Simulation summary

1. h-BN in P63/mmc: vdW-DF3-opt2 min. optical phonon freq. at Γ (imag. as negative) 51.82 1/cm